First-principles data

compound, symmetry, system, method, remark, work function Φ [eV]
TiPtGa, P63/mmc, "(11-20) surface, 4.4 Å film", DFT (LDA), -, 4.98
Al3AgCo2(110) surface, P4/mmm, film thickness 10.0 Å, DFT (LDA), -, 4.96
CsF2, I4/mmm, "(001) surface, 17.8 Å film", DFT-PBEsol, -, 6.87
SnZrScC(11-20) surface, P-6m2, film thickness 6.7 Å, DFT-PBEsol, -, 3.12
AuBi, Fm-3m, "(110) surface, 14.4 Å film", HISS+SOC, -, 4.47
V2CAs2, R-3m, "isolated sheet, 2 ML", r2SCAN+D3(BJ), -, 5.18
ZnMg3Ca(010) surface, P21/m, film thickness 8.5 Å, vdW-DF-cx, -, 2.68
NbTa4C5, -, "(001) thin film, about 9 Å thick, with hafnium in place of the outermost tantalum", HISS, -, 3.28
IrYSi(010) surface, Pnma, film thickness 6.3 Å, DFT (LDA), -, 3.89
PtBa2Si(11-20) surface, R3m, film thickness 4.3 Å, hybrid DFT (HSE06), -, 2.49
In2Zr4N(101) surface, I41/amd, film thickness 8.7 Å, hybrid DFT (HSE06), -, 3.32
Zn8Ir(100) surface, I4/mmm, film thickness 12.2 Å, DFT-PBEsol, -, 4.04
SrNiCu2, R-3m, "(10-10) surface, 7.1 Å film", DFT (r2SCAN), -, 3.55
Au4Cu2Zn3, -, "(001) film, about 12 Å thick (on the ordered crystal's own axes), with Cd for the outermost Au", DFT (r2SCAN), -, 4.20
ZrHf4C5(100) surface, I4/m, film thickness 14.6 Å, DFT-PBEsol, -, 3.75
CoTiGe, -, "(10-10) thin film, with a thickness of about 10 Å, orientation given in the ordered crystal's own axes", SOGGA, -, 4.74
TaTi3(100) surface, Imm2, film thickness 7.0 Å, SOGGA, -, 3.35
ScSi(001) surface, Pnma, film thickness 7.9 Å, hybrid DFT (HSE06), -, 3.90
Al5AgNi4(110) surface, P4/mmm, film thickness 4.1 Å, DFT-PBEsol, -, 4.77
ZrNb2MoN4, P3m1, "(11-20) surface, 6.0 Å film", DFT-PBEsol, -, 3.83
Fe2VNb(110) surface, P4/mmm, film thickness 5.9 Å, DFT-PBEsol, doubtful, 4.51
Sn3ScMg2(100) surface, Cmmm, film thickness 4.5 Å, DFT (r2SCAN), -, 3.79
AgAl3, P4/nmm, "(100) surface, 8.6 Å film", DFT (r2SCAN), -, 4.08
Zn3Cu2Ta(110) surface, P4/mmm, film thickness 6.0 Å, DFT-PBEsol, -, 4.54